At the DD-PBE0 on HSE06 geometries level, Fe$_\text{Zr}$ in monoclinic ZrO$_2$ (charge -1, spin 5/2, about C1 symmetry, nucleus: Zr with 7 O at 2.03 to 2.31 Å, 3.83 Å from the atom with the most spin) (remark: hardly checked against measurements for such a metal; the isotropic part lacks core polarization) shows a b(⁹¹Zr) (axial hf coupling, A∥ = a + 2b) of -0.44 MHz.
At the HSE06 on r2SCAN geometries level, an In atom (bonded to 5 O at 2.09 to 2.31 Å) in amorphous In-Ga-O with In:Ga = 1:1 (melt-quench model no. 2, without defects) (remark: such values missed their lab check, which had only other elements; a learned potential made the glass) shows a ¹¹⁵In quadrupole coupling C_Q (eQV_zz/h) of -236 MHz.
According to optB88-vdW//r2SCAN+rVV10, the reaction N-H* + HfCp2Cl2 → N-Hf(C5H5)2Cl* + HCl (HfCp2Cl2 = dichlorobis(cyclopentadienyl)hafnium) on AlN(0001) with 3/4 ML NH$_2$ and 1/4 ML NH$_3$ on the top-layer Al atoms (cell footprint 1.00 nm²) (remark: r2SCAN+rVV10 missed its lab check on barriers; a higher saddle may lie on the way; the polar slab has an unscreened field) has a transition-state energy relative to the adsorbed state of 1.80 eV and a TS energy relative to separated reactants of 0.92 eV.
According to HSE06 on r2SCAN geometries, InGaZnO$_4$ (R3m) containing 3.1×10²¹ cm⁻³ of Nb_Zn defects (25% of Zn sites) (Ga and Zn on separate crystal planes, periodically arranged neutral dopants, cell fixed to the undoped r2SCAN one, spin-orbit interaction omitted) (remark: not checked against measurements) has a Fermi energy measured from the bottom of the conduction band for rigid filling of the undoped host bands with as many electrons of 2.006 eV and a N(E$_F$) of the undoped host with rigid bands filled to the same electron concentration of 3.2e+21 per eV per cm³.
According to B3LYP-D4/C-PCM, the second transition state in the aqueous cleavage of the Si-O bond of Si(NHSiH3)(OSiH3)(OH)-OSiH3 (a cluster model of silicon oxynitride) by acid hydrolysis with H3O⁺ (3 further explicit waters, etchant at 1 mol/L, associative path; at this point: H transfer) has a Si–O distance to the leaving group of 1.642 angstrom and an imaginary-mode frequency ν$_i$ (magnitude) of 456 cm-1.
At the r2SCAN+rVV10 level, polar Pca2₁ HfO$_2$ with cation-site fractions of 6.25% La and 3.12% Mo (at zero stress, single quasirandom Hf$_{29}$La$_2$MoO$_{64}$ supercell without domain walls, tensor axes: 1 long axis, 3 along P (P = 0 in fluorite)) (remark: not checked against measurements) shows a d33 of -2.6 pm/V, a d31 of -5.1 pm/V, a d32 of -1.7 pm/V, a d15 of -3.3 pm/V, a d24 of 7.3 pm/V and a substrate-clamped piezoelectric response d33,f along c of -4.55 pm/V.
According to r2SCAN+rVV10, the reaction SiH2(g) + H* → SiH3* (insertion in a surface bond) at a surface Si atom at a step's edge on stepped Si(001)-2x1:H surface, SB steps, no rebonding at the edge (cell cross-section 4.73 nm² parallel to the surface) (remark: not checked against measurements; no saddle was found; the barrier from the intact adsorbed state is unknown) has an activation barrier from the start of the path of 0.00 eV.
At the r2SCAN level, an O atom (bonded to 4 Zn; 3.68 Å from the defect) at an O vacancy (charge 0; the missing O was bonded to 1 In and 4 Zn; nearest metals Zn at 1.7 Å, Zn at 1.7 Å, In at 2.3 Å, Zn at 2.3 Å and Zn at 2.4 Å) in amorphous In-Zn-O with In:Zn = 1:5 (remark: such values missed their lab check; a learned potential made the glass; it may ionize in a larger cell) shows a ¹⁷O quadrupolar coupling constant C_Q of 3.45 MHz and an EFG asymmetry parameter η of 0.61.
According to r2SCAN, Au_i in a-Si:H ([H] = 10 at.%) (for q = 0, averaged over cells with only the lowest-energy site of each counted) (remark: not checked against measurements; a learned potential made the glass; charge or spin leaves the guest in some cells; the glass settled further in some cells) has a solution energy with respect to elemental bulk Au of -0.18 eV and a dissolution energy with respect to a free Au atom of -3.60 eV.
At the HSE06 level, a nearest-neighbor V$_\text{Si}$–As$_\text{Si}$ pair in 4H-SiC (4H polytype, charge -1, spin 1, on the quasi-cubic site of Si and the quasi-cubic site of Si, about C1 symmetry, nucleus: C with 3 Si at 1.80 to 1.81 Å, 3.34 Å from the atom with the most spin) shows a principal ¹³C hyperfine coupling constant of smallest magnitude of 30.3 MHz, a principal ¹³C hyperfine coupling constant of intermediate magnitude of 30.8 MHz, an A(¹³C) principal value (largest in magnitude) of 58.9 MHz and a core-polarization contribution to the ¹³C isotropic hyperfine coupling constant of -10.4 MHz.
According to ωB97M-V/C-PCM//B3LYP-D4, the aqueous cleavage of the Si-N bond of Si(NH2)2F-NHSiH3 (a cluster model of silicon nitride) by H2PO4⁻ (3 further explicit waters, etchant at 1 mol/L, associative path) (remark: this method missed its lab check; the change with temperature is unreliable; probably overstates the barrier, as another protonated group would leave first; rough, as its top isn't a saddle; ωB97M-V's Si-N barriers are far below those from measured etch rates) has a log10 of the Eyring rate constant per bond (s⁻¹) at 80 °C and 1 M etchant of 4.6 and a log10 of the Eyring rate constant per bond (s⁻¹) at 160 °C and 1 M etchant of 6.3.
At the r2SCAN + SOC + Boltzmann transport with a constant mean free path level, Pt$_5$InAs [No. 123] (r2SCAN-optimized geometry) (remark: not checked against measurements) shows a transverse ordinary magnetoresistance Δρ/ρ$_0$ (three-axis mean, B × mean free path = 100 T·nm) of 1.1 %, a transverse ordinary magnetoresistance Δρ/ρ$_0$ (three-axis mean, B × mean free path = 1000 T·nm) of 44 %, an orbital contribution to the longitudinal magnetoresistance at Bλ = 100 T nm, averaged over x, y and z of 0.32 % and an orbital contribution to the longitudinal magnetoresistance at Bλ = 1000 T nm, averaged over x, y and z of 13 %.
At the scalar-relativistic CCSD(T) level, the arsenic–bismuth neutral-atom pair in isolation (head-on approach along the lowest potential curve found, at the stated c.m. energy) (remark: not checked against measurements; lacks spin-orbit coupling, which matters here) shows a minimum approach distance at an energy of 1 eV of 1.918 angstrom, a minimum approach distance at an energy of 3 eV of 1.845 angstrom, a minimum approach distance at an energy of 10 eV of 1.684 angstrom, a minimum approach distance at an energy of 30 eV of 1.468 angstrom and a minimum approach distance at an energy of 100 eV of 1.192 angstrom.
At the PBE0-D3(BJ)//ωB97X-D3(BJ) level, the reactant complex of the gas-phase reaction Mo(N(CH3)2)4 + SiH3OH → Mo(N(CH3)2)3(OSiH3) + HN(CH3)2 (singlet; second reactant: a molecular model of a lone silanol, in its smallest model; surface modeled: silica) (remark: not checked against measurements) shows an enthalpy at 298 K with respect to the infinitely separated reactants of -16.0 kJ mol⁻¹.
According to harmonic transition-state theory on r2SCAN+rVV10//rev-vdW-DF2, the reaction CH3CH(CH)NC(CH3)NCH(CH3)CH3* → CH3CH(CH)NC(CH3)NCH(CH2)CH3* + H* on Co(0001) (remark: the same calculation in rev-vdW-DF2 missed its lab check on barriers; its magnetic state may differ from rev-vdW-DF2's) has a log₁₀ of the forward rate constant k$_f$ (s⁻¹) at 200 °C of 4.6, a log₁₀ of the forward rate constant k$_f$ (s⁻¹) at 300 °C of 6.0, a log₁₀ of the forward rate constant k$_f$ (s⁻¹) at 400 °C of 7.0 and a log10 of the reverse rate coefficient in s⁻¹ per surface site at 300 °C, for unit coverages of the reacting species of 4.7.
At the LAK on r2SCAN geometries level, an O atom (bonded to 3 In; 3.24 Å from the defect) at interstitial H (charge -1; as H on metal; nearest metals In at 1.7 Å, Zn at 2.8 Å, In at 3.1 Å, Ga at 3.2 Å and Ga at 3.2 Å) in amorphous In-Ga-Zn oxide (In:Ga:Zn = 3:2:1) (remark: such values missed their lab check; a learned potential made the glass; usually not the lowest form at this charge) shows a ¹⁷O quadrupolar coupling constant C_Q of 4.49 MHz.
At the B3LYP-D4/C-PCM level, the second transition state in the aqueous cleavage of the Ge-Ge bond of GeH(GeH3)2-GeH3 (a cluster model of germanium) by F⁻ (3 further explicit waters, etchant at 1 mol/L, direct path with no adduct; at this point: Ge-O forms and H transfer) shows an interatomic distance r(Ge-Ge) for the bond to the departing group of 4.307 angstrom, an imaginary-mode frequency ν$_i$ (magnitude) of 1378 cm-1, a r(Ge–O, forming) of 2.147 angstrom and an entering group–reaction centre–leaving group angle of 43 degrees.
At the RPBE ΔSCF on r2SCAN+rVV10 geometries level, an F atom (bonded to Mo, and to Ir of the surface; one of 2 alike) of intact adsorbed MoF6 on 0.25 ML O(fcc)/Ir(111)-(2×2) (surface coverage 0.98 nm⁻²) (remark: its lab check passed, but had no case like this; partly dissociated, with a bond stretched by over 18%; a bond of the surface opens) shows a BE(F 1s) relative to the Fermi edge with single-line experimental calibration of 682.86 eV.
According to r2SCAN, an O atom (bonded to 4 In; 3.87 Å from the defect) at interstitial H (charge -1; as a hydroxyl; nearest metals Ga at 2.4 Å, In at 2.7 Å, In at 2.7 Å, In at 2.8 Å and In at 2.8 Å) in In-Ga-Zn oxide (amorphous, 2:1:1 metal atomic ratio) (remark: not checked against measurements; a learned potential made the glass; metals trap two of the electrons, and in HSE06 such forms are almost never as stable as charge +1; without the cell's charged background, about 0.2 eV higher per unit of positive charge; with the core hole its sign may differ) has an initial-state oxygen 1s core-electron binding energy minus its mean value in the film without defects of 0.11 eV and an initial-state ΔBE(O 1s) vs. the same atom without the defect of -0.29 eV.
At the r2SCAN+rVV10 level, a Mo atom (in ClMo; bonded to Cl, and to 4 Mo of the surface) of reacted MoCl5 (split into ClMo (on Mo) and 4 × Cl (on Mo)) on clean (110) surface of molybdenum (surface coverage 0.89 nm⁻²) (remark: other products may be lower) shows a molybdenum–chlorine bond length of 2.31 angstrom, a shortest bond length Mo-Mo (to the surface) of 2.44 Å, a longest bond length Mo-Mo (to the surface) of 2.70 Å and a vertical position with respect to the top non-H surface atom prior to adsorption of 1.8 angstrom.
According to optB88-vdW//rev-vdW-DF2, the reaction SiHI2* → SiI2* + H* on Si-terminated TaSi2(10-12) (remark: the same calculation in rev-vdW-DF2 missed its lab check) has an intrinsic activation energy of the surface step, from the adsorbed reactant of 0.25 eV.
According to DLPNO-CCSD(T)/CBS//B3LYP-D4 plus ωB97M-V/SMD solvation, the aqueous reaction HF + Si(OH)2(OSiH3)(CH2SiH3) → SiH3(OH) + SiF(OH)2(CH2SiH3) (undissociated molecules at 1 mol/L in pure water, no explicit solvent) (remark: checked against only a few measurements; the continuum hydrates HF too weakly) has a Gibbs free energy of reaction at 25 °C of -30.5 kJ mol⁻¹.
At the HSE06 on r2SCAN geometries level, an extra Zn atom in amorphous ZrO2 (charge +2, mean over cells) (remark: not checked against measurements; a learned potential made the glass) shows an energy barrier to migrate 10 Å from the most stable site of 2.97 eV.
At the PBEsol level, Ga-substituted wurtzite Zn$_{0.67}$Mg$_{0.33}$O (cation-site fraction 12.5%) with compensating cation vacancies (cation-site fraction 6.25%) (cell relaxed to zero stress, single Zn$_{23}$Mg$_{16}$Ga$_6$O$_{48}$ SQS, lowest-energy polarization inversion path found with no imposed uniformity, 48 f.u.) (remark: not checked against measurements) shows an activation barrier for ferroelectric switching of 14.9 meV per formula unit.